| crystal | symmetry | case | theory | remark | result |
|---|---|---|---|---|---|
| the reaction TiCpN* + H* → TiN* + CpH* on N/Ti-terminated TiN(100) | - | - | harmonic transition-state theory on optB88-vdW//rev-vdW-DF2 | the same calculation in rev-vdW-DF2 missed its lab check on barriers; only an estimate, as no saddle converged | log10 of the forward rate constant in s⁻¹ (200 °C, per site at unit coverages) -7.5; log10 of the forward rate constant in s⁻¹ (300 °C, per site at unit coverages) -3.8; log10 of the forward rate constant in s⁻¹ (400 °C, per site at unit coverages) -1.3; log10 of the backward rate constant in s⁻¹ (300 °C, per site at unit coverages) 11.9 |
| Kr–Rh pair (neutral atoms, isolated) | - | lowest state found, φ defined by V(r) = (Z_1Z_2e²/4πε_0r)φ(r) | scalar-relativistic r2SCAN | not checked against measurements | screening function (0.3 Å apart) 0.127; screening function (0.35 Å apart) 0.0997; screening function (0.4 Å apart) 0.0807; screening function (0.45 Å apart) 0.0645; screening function (0.5 Å apart) 0.0511; screening function (0.6 Å apart) 0.0338 |
| ionizing electron–SnH(SiH3) collision in the gas phase that yields the SnH cation, a neutral SiH3 fragment and 2 free electrons | - | - | PBE0-D3(BJ)//ωB97X-D3(BJ) | not checked against measurements | thermochemical threshold energy at 0 K 9.52 eV |
| supported W_6 cluster on bare β-phase Si3N4(0001) | - | most stable three-dimensional or standing geometry | r2SCAN+rVV10 | the surface is metastable, as it has a lower form | shortest W-W distance within the cluster 2.35 Å; shortest distance to a surface N atom 1.93 Å; net Bader charge on the cluster 3.65 e; net Hirshfeld spin moment on the cluster 0.1 μB; adhesion energy against the free cluster frozen in this shape (positive if bound) 23.66 eV |
| reaction Al(CH3CH(CH2)CH3)2(CH3)* → Al(CH3CH(CH2)CH3)2* + CH3* on Al-terminated Al3Ta(110) | - | - | harmonic transition-state theory on RPBE//rev-vdW-DF2 | a bond is so stretched that an adsorbate may be little more than its pieces | log10 of the forward rate constant in s⁻¹ (200 °C) 8.9; log10 of the forward rate constant in s⁻¹ (300 °C) 9.6; log10 of the forward rate constant in s⁻¹ (400 °C) 10.1 |
| Pca2₁ Hf0.5Zr0.5O2 with 12.5% Y on cation sites, compensated by vacancies on 3.12% of O sites | - | zero stress, one Hf14Zr14Y4O62 special quasirandom structure (SQS) | HSE06 | not checked against measurements | calculated band gap (counting any defect levels) 5.36 eV |
| gas-phase electron–MoF(NH2) collision process yielding the Mo(NH2)⁺ fragment ion, a neutral F atom and 2 free electrons | - | - | ωB97M-V//ωB97X-D3(BJ) | not checked against measurements | thermochemical threshold energy at 0 K 12.33 eV |
| amorphous In-Ga-Zn-O (In:Ga:Zn = 2:1:1) | - | O atom (bonded to 2 In and 2 Ga; 3.49 Å from the defect) at an O vacancy (charge 0; the missing O was bonded to 2 In and 1 Ga; nearest metals In at 1.6 Å, In at 1.8 Å, In at 2.7 Å, Ga at 2.8 Å and Ga at 3.4 Å) | r²SCAN | not checked against measurements; a learned potential made the glass; with the core hole its sign may differ | initial-state O 1s binding-energy shift (relative to its element's mean in the defect-free film) 0.68 eV; initial-state O 1s binding-energy shift (relative to the same atom without the defect) -0.07 eV |
| diamond-cubic Ge | Fd-3m | Re on Ge's site, at the measured lattice, charge -1, atom: Ge with 1 Re at 2.39 Å and 3 Ge at 2.46 Å, 2.4 Å from the defect | r²SCAN | - | Bader charge of Ge (ground state) 0.03 e; change in the Bader charge of Ge (from the perfect crystal) 0.03 e |
| amorphous In-Ga oxide (In:Ga = 1:1) | - | Ga atom (neighbours O at 1.85, 1.86 and 1.87 Å; nearest metal In at 3.02 Å; 1.77 Å from the defect) with the most spin in its sphere at an O vacancy holding one H (charge 0; as H on metal; the missing O was bonded to 3 Ga; nearest metals Ga at 1.8 Å, In at 2.0 Å, Ga at 2.7 Å, Ga at 3.3 Å and Ga at 3.4 Å) | LAK on r2SCAN geometries | a learned potential made the glass; this form is never the stable one in HSE06 | net s spin on the atom (in its PAW sphere) 0.080 electrons; net p spin on the atom (in its PAW sphere) 0.104 electrons; net d spin on the atom (in its PAW sphere) 0.007 electrons |
| aqueous [Mg(C2H4NO2)(H2O)4]⁺ ion | - | octahedral, singlet, ligand bound by 1 amine N and 1 carboxyl O; ligand, in any protonation state: glycinate | ωB97M-V/SMD//B3LYP-D4 with no outer waters | - | Wiberg bond order from Mg to the ligand's carboxyl O 0.11; Wiberg bond order from Mg to the ligand's amine N 0.10; Wiberg bond order from Mg to water 0.09 |
| amorphous SiO2 with 4.1 OH per nm² | - | bis(cyclopentadienyl)dihydridomolybdenum adsorbed on a full inhibitor layer of bis(dimethylamino)dimethylsilane (bound by SiMe2(NMe2)2 + H* → SiC4H12N* + C2H7N; 2.1 per nm²), less one molecule per cell,, 1.45 nm² cell, gas at 10 Pa | transition-state theory on HSE06-D3(BJ)//r2SCAN+rVV10 | not checked against measurements; one patch of a glass that a learned potential made; the reference layer relaxed to a lower form; the slab has a lower form; with estimated vibrations | log10 of the equilibrium fractional coverage by the intact molecule, ignoring reactions (250 °C) -5.5 |
| gaseous Rh(acac)3 | - | from the crystal with space group P21/c, 4 formula units per primitive cell, hypothetical packing copied from the Cr analogue | rev-vdW-DF2 | - | dipole moment 0.01 D; lowest harmonic wavenumber 30 cm-1; mean Rh-O bond length 2.003 Å |
| *SiHCH2CHCH2 → *SiCH2CHCH2 + *H on CoSi2(111) (Si-terminated) | - | - | RPBE//rev-vdW-DF2 | - | activation barrier from the adsorbed reactant 0.74 eV |
| Pca2_1 Hf0.5Zr0.5O2:(Gd,Sc) with 3.12% Gd and 3.12% Sc on the cation sublattice and 1.56% charge-compensating V_O on the O sublattice | - | stress-free, single Hf15Zr15GdScO63 special quasirandom structure, collective polarization reversal through the nonpolar tetragonal intermediate | r²SCAN | the same calculation in r2SCAN+rVV10 missed its lab check; real films switch at far lower fields | intrinsic coercive field from the path's steepest slope (forward) 11.2 MV/cm; intrinsic coercive field from the path's steepest slope (backward) 8.7 MV/cm |
| bare Cu(111) versus amorphous SiO2 with 4.1 OH per nm² | - | initial uptake of isopropoxodimethylaluminium after the inhibitor (dimethylamino)trimethylsilane (100 Pa; a full layer wherever it stays), precursor at 10 Pa | transition-state theory on rev-vdW-DF2//r2SCAN+rVV10 (no better than guessing on published processes) | this method missed its lab check on sticking probabilities; first steps on ideal surfaces, not a film's selectivity; one patch of a glass that a learned potential made; the limits are for a further step that takes 1 s or no time; the reference surface relaxed to a lower form; the slab has a lower form; this approach missed its lab check on selectivity; uptake on Cu(111) may be too high; uptake on SiO2 is rough | lower limit of log10 of the uptake rate on Cu(111) over that on SiO2 (250 °C) 10.6; upper limit of log10 of the uptake rate on Cu(111) over that on SiO2 (250 °C) 11.8 |